First-principles data

At the DFT (r2SCAN) level, Ba2Zn3GaGe4 (P-4m2, tetragonal) shows an electron occupation of the 4p subshell per gallium atom of 2.2, a Ga 4p-band center vs. E_F (occupied states) of -4.46 eV, an electron occupation of the 4s subshell per germanium atom of 1.6, a Ge 4s-band center vs. E_F (occupied states) of -8.38 eV, an electron occupation of the 4p subshell per germanium atom of 3.6 and a Ge 4p-band center vs. E_F (occupied states) of -2.74 eV.

At the DFT (r2SCAN) level, Y5HfIr6 (Cmmm, orthorhombic) shows an electron occupation of the 4d subshell per yttrium atom of 2.1, an Y 4d-band center vs. E_F (occupied states) of -3.06 eV, an electron occupation of the 5d subshell per hafnium atom of 2.8, a Hf 5d-band center vs. E_F (occupied states) of -3.30 eV, an electron occupation of the 5d subshell per iridium atom of 8.1 and an Ir 5d-band center vs. E_F (occupied states) of -2.80 eV.

At the DFT (r2SCAN) level, Mo6Fe3NiN2 (P2_1, monoclinic) shows an electron occupation of the 4d subshell per molybdenum atom of 5.1, a Mo 4d-band center vs. E_F (occupied states) of -3.04 eV, an electron occupation of the 3d subshell per iron atom of 6.6, a Fe 3d-band center vs. E_F (occupied states) of -2.92 eV, an electron occupation of the 3d subshell per nickel atom of 8.8 and a Ni 3d-band center vs. E_F (occupied states) of -2.16 eV.

According to DFT (r2SCAN), TaV4Fe5 (P4/mmm, tetragonal) has an electron occupation of the 5d subshell per tantalum atom of 4.1, a Ta 5d-band center vs. E_F (occupied states) of -2.60 eV, an electron occupation of the 3d subshell per vanadium atom of 3.9, a V 3d-band center vs. E_F (occupied states) of -2.37 eV, an electron occupation of the 3d subshell per iron atom of 6.7 and a Fe 3d-band center vs. E_F (occupied states) of -2.85 eV.

At the DFT (r2SCAN) level, Hf4As3P (P-3m1) shows an electron occupation of the 3p subshell per phosphorus atom of 3.7 and a P 3p-band center vs. E_F (occupied states) of -4.65 eV.

According to DFT (r2SCAN), LaYZr2 (P4mm, tetragonal) has an electron occupation of the 4d subshell per zirconium atom of 3.1 and a Zr 4d-band center vs. E_F (occupied states) of -1.04 eV.

According to DFT (r2SCAN), Ca2CuGa (P2_1/m, monoclinic) has an electron occupation of the 3d subshell per copper atom of 9.8, a Cu 3d-band center vs. E_F (occupied states) of -3.07 eV, an electron occupation of the 4s subshell per gallium atom of 1.6, a Ga 4s-band center vs. E_F (occupied states) of -6.13 eV, an electron occupation of the 4p subshell per gallium atom of 3.4 and a Ga 4p-band center vs. E_F (occupied states) of -1.64 eV.

At the DFT (r2SCAN) level, ScRh2Ga (Fm-3m, cubic) shows an electron occupation of the 4p subshell per gallium atom of 2.3 and a Ga 4p-band center vs. E_F (occupied states) of -3.77 eV.

At the DFT (r2SCAN) level, HfTiInN (P-3m1, trigonal) shows an electron occupation of the 5p subshell per indium atom of 2.2, an In 5p-band center vs. E_F (occupied states) of -3.20 eV, an electron occupation of the 2p subshell per nitrogen atom of 4.1 and a N 2p-band center vs. E_F (occupied states) of -5.75 eV.

According to DFT (r2SCAN), Ta2VMo (P4/mmm, tetragonal) has an electron occupation of the 5d subshell per tantalum atom of 4.0, a Ta 5d-band center vs. E_F (occupied states) of -2.08 eV, an electron occupation of the 3d subshell per vanadium atom of 3.9, a V 3d-band center vs. E_F (occupied states) of -1.58 eV, an electron occupation of the 4d subshell per molybdenum atom of 5.4 and a Mo 4d-band center vs. E_F (occupied states) of -2.10 eV.

According to r2SCAN+rVV10, K4Y3NpS8 (R-3m, rhombohedral) has an electron occupation of the 3p subshell per sulfur atom of 4.9 and a VBM-referenced center of mass of the occupied S 3p partial DOS of -3.10 eV.

At the DFT (r2SCAN) level, Ni2CoS3 (P3m1, trigonal) shows an electron occupation of the 3d subshell per nickel atom of 8.6, a Ni 3d-band center vs. E_F (occupied states) of -2.36 eV, an electron occupation of the 3d subshell per cobalt atom of 7.5, a Co 3d-band center vs. E_F (occupied states) of -2.70 eV, an electron occupation of the 3p subshell per sulfur atom of 4.7 and a S 3p-band center vs. E_F (occupied states) of -4.46 eV.